tetragonal Ag$_{12}$NiIn$_3$ (space group P4/mmm, #123) was studied in SOGGA, where its atomic volume equals 16.8 Å³/atom.